r2SCAN+rVV10 predicts that tetragonal Ni$_{3}$CuBe$_{2}$ intermetallic (space group P4/mmm, No. 123) has a width of the hyperbolic energy window of 0.00 eV, a CIE 1976 a,b chroma of 5, a CIELAB lightness of 83, an a* (+ red, − green) of 0.00, a CIE 1976 colour parameter b* of 5 and a minimum plasma energy over polarizations of 5.56 eV. r2SCAN meta-GGA predicts that monoclinic La$_{2}$IrAu intermetallic (space group P2$_{1}$/m, No. 11) has a width of the hyperbolic energy window of 0.00 eV, a CIE 1976 a,b chroma of 3, a CIELAB lightness of 74, an a* (+ red, − green) of 0.00, a CIE 1976 colour parameter b* of -3 and a minimum plasma energy over polarizations of 3.47 eV. r2SCAN meta-GGA gives orthorhombic Mg$_{3}$Au$_{2}$Zn intermetallic (space group Cmmm, No. 65) a width of the hyperbolic energy window of 0.00 eV, a CIE 1976 a,b chroma of 0.4, a CIELAB lightness of 95, an a* (+ red, − green) of 0.00, a CIE 1976 colour parameter b* of 0.0 and a minimum plasma energy over polarizations of 7.79 eV. r2SCAN meta-GGA gives Co2Al (space group P-3m1) a width of the hyperbolic energy window of 0.00 eV, a CIE 1976 a,b chroma of 12, a CIELAB lightness of 76, an a* (+ red, − green) of 11, a CIE 1976 colour parameter b* of 4 and a minimum plasma energy over polarizations of 5.56 eV. r2SCAN meta-GGA predicts that orthorhombic Mg$_{9}$Ag$_{11}$In$_{4}$ intermetallic (space group Cmmm, No. 65) has a width of the hyperbolic energy window of 0.00 eV, a CIE 1976 a,b chroma of 0.0, a CIELAB lightness of 90, an a* (+ red, − green) of 0.00, a CIE 1976 colour parameter b* of 0.0 and a minimum plasma energy over polarizations of 4.63 eV. r2SCAN+rVV10 predicts that CuNb2Te4 (space group Pm) has a width of the hyperbolic energy window of 0.00 eV, a CIE 1976 a,b chroma of 4, a CIELAB lightness of 67, an a* (+ red, − green) of -1, a CIE 1976 colour parameter b* of -4 and a minimum plasma energy over polarizations of 1.26 eV. r2SCAN meta-GGA gives tetragonal Y$_{4}$Ni$_{3}$Al$_{16}$ intermetallic (space group P4/mmm, No. 123) a width of the hyperbolic energy window of 0.00 eV, a CIE 1976 a,b chroma of 2, a CIELAB lightness of 80, an a* (+ red, − green) of -1, a CIE 1976 colour parameter b* of -1 and a minimum plasma energy over polarizations of 2.06 eV. r2SCAN meta-GGA gives antiperovskite Ca$_{3}$GeN a width of the hyperbolic energy window of 0.00 eV, a CIE 1976 a,b chroma of 18, a CIELAB lightness of 46, an a* (+ red, − green) of -5, a CIE 1976 colour parameter b* of -17 and a minimum plasma energy over polarizations of 2.92 eV. r2SCAN meta-GGA predicts that tetragonal IrCu$_{2}$Ga$_{7}$ intermetallic (space group P4/mnc, No. 128) has a width of the hyperbolic energy window of 0.00 eV, a CIE 1976 a,b chroma of 2, a CIELAB lightness of 83, an a* (+ red, − green) of -1, a CIE 1976 colour parameter b* of -2 and a minimum plasma energy over polarizations of 2.89 eV. r2SCAN+rVV10 predicts that rhombohedral Ge1 S2 Sc4 (space group R-3m, No. 166) has a width of the hyperbolic energy window of 0.00 eV, a CIE 1976 a,b chroma of 7, a CIELAB lightness of 73, an a* (+ red, − green) of 2, a CIE 1976 colour parameter b* of 7 and a minimum plasma energy over polarizations of 1.70 eV. r2SCAN meta-GGA predicts that rhombohedral Y$_{3}$Cu$_{2}$Al$_{7}$ intermetallic (space group R-3m, No. 166) has a width of the hyperbolic energy window of 0.00 eV, a CIE 1976 a,b chroma of 0.0, a CIELAB lightness of 81, an a* (+ red, − green) of 0.00, a CIE 1976 colour parameter b* of 0.0 and a minimum plasma energy over polarizations of 3.49 eV. r2SCAN meta-GGA predicts that rhombohedral Ca$_{2}$Al$_{3}$Ge (calcium aluminum germanide) (space group R-3m, No. 166) has a width of the hyperbolic energy window of 0.00 eV, a CIE 1976 a,b chroma of 4, a CIELAB lightness of 81, an a* (+ red, − green) of 1, a CIE 1976 colour parameter b* of 4 and a minimum plasma energy over polarizations of 4.70 eV. r2SCAN+rVV10 predicts that tetragonal YCo$_{2}$Si$_{2}$ (yttrium cobalt silicide) (space group I4/mmm, No. 139) has a width of the hyperbolic energy window of 0.00 eV, a CIE 1976 a,b chroma of 7, a CIELAB lightness of 71, an a* (+ red, − green) of 7, a CIE 1976 colour parameter b* of 1 and a minimum plasma energy over polarizations of 3.46 eV. r2SCAN meta-GGA predicts that Rh7Pt2 (space group P-31m) has a width of the hyperbolic energy window of 0.00 eV, a CIE 1976 a,b chroma of 3, a CIELAB lightness of 92, an a* (+ red, − green) of 0.00, a CIE 1976 colour parameter b* of 3 and a minimum plasma energy over polarizations of 7.87 eV. r2SCAN+rVV10 gives tetragonal Fe2 Ge1 Si1 (space group P4/mmm, No. 123) a width of the hyperbolic energy window of 0.00 eV, a CIE 1976 a,b chroma of 5, a CIELAB lightness of 77, an a* (+ red, − green) of 4, a CIE 1976 colour parameter b* of 3 and a minimum plasma energy over polarizations of 3.64 eV. r2SCAN meta-GGA gives orthorhombic LuFeC$_{2}$ (lutetium iron carbide) (space group Amm2, No. 38) a width of the hyperbolic energy window of 0.00 eV, a CIE 1976 a,b chroma of 5, a CIELAB lightness of 69.7, an a* (+ red, − green) of 2, a CIE 1976 colour parameter b* of 5 and a minimum plasma energy over polarizations of 2.58 eV.